RuCl2(CO) adsorbed on Ru(0001) precovered with 4.9 I per nm², 1.02 nm² cell / r2SCAN+rVV10//rev-vdW-DF2 (remark: the same calculation in rev-vdW-DF2 missed its lab check on clean surfaces; an adsorbed state may be short-lived) / coverage-induced change in adsorption energy from the clean surface (positive if weaker): 0.80 eV
cyclo[CH(O)CHCHCHCH] adsorbed on Ir(111) / rev-vdW-DF2 / d(O_ads–Ir_surf), shortest: 1.99 angstrom / d(C_ads–Ir_surf), shortest: 2.10 angstrom / d(O–C) in the adsorbate: 1.40 angstrom / largest C-C bond length inside the adsorbate: 1.55 angstrom
rock-salt yttrium bismuthide [Fm-3m, no. 225], geometry optimized at the r²SCAN level / PBEsol + Boltzmann transport with a constant mean free path (remark: the same calculation in r2SCAN missed its lab check; without dispersion, so weakly bound layers or chains may lie too far apart; the mean Hall coefficient's sign depends on the scattering that is assumed) / ordinary RH (295 K, B → 0): -8.03 ×10⁻¹⁰ m³/C
amorphous Al2O3 with 7.2 F per nm², F atom (in a molecule with no bond to the surface; bonded to Cl; one of 2 alike) of intact adsorbed ClF3, coverage 0.90 per nm² / r2SCAN on r2SCAN+rVV10 geometries (remark: one small patch, and a learned potential made the glass; the surface is metastable, as it has a lower form; partly dissociated, with a bond stretched by over 18%; a bond of the surface opens; less sure, as electrons probably drifted into a level that the hole pulls down) / Bader charge of F with the core hole (hole charge included): 0.14 e / gain in QTAIM electron population of the adsorbate due to the core hole (exaggerates the charge transfer): 0.31
HfO2 [Pca21], Ca migration by the interstitial mechanism, path: the lowest for long-range travel along one line, charge +2 / hybrid DFT (HSE06) (remark: depends on the cell's size; a rival form or path lies close; not checked against measurements) / pressure derivative of the migration barrier, dE_m/dP: 6.1 Å3 / biaxial strain sensitivity of the activation energy for migration, (001) plane, tension positive: -201 meV/% / slope of the hopping barrier versus tensile strain for uniaxial loading along [100]: -158 meV/%
gas-phase oxidative addition Ru(C2H5)Cp(CO) + SiH2Cl2 → Ru(SiH2Cl)(C2H5)CpCl(CO) / PW6B95-D3(BJ)//ωB97X-D3(BJ) (remark: the same calculation in ωB97M-V missed its lab check on transition metals' reaction enthalpies; the bond is only partly broken in the product) / 298 K reaction enthalpy: -40.4 kJ/mol
AlN(0001), with NH2 on three in four of the top Al atoms and NH3 on the rest, band of the Al-N stretch of NH2 bonded to Al (mixed with the motion of the slab's own bonds; the higher in wavenumber of 2 such; one mode per cell), 1.0 nm² cell / rev-vdW-DF2 (remark: the slab has an unscreened polarization field; less sure, as it couples to atoms that were held) / ω_harm: 716 cm^-1
MeSO3H adsorbed on hydroxylated anatase TiO2(001), with 4.7 terminal OH per nm², coverage 0.78 per nm², reacted: split into CH3SO3 (on Ti) and H (on O), 1 O-H bond opened / HSE06-D3//r2SCAN+rVV10 (remark: not checked against measurements; the real surface's reconstruction is left out; other products may be lower) / reactive adsorption energy relative to the gas-phase molecule (negative = exothermic): -1.54 eV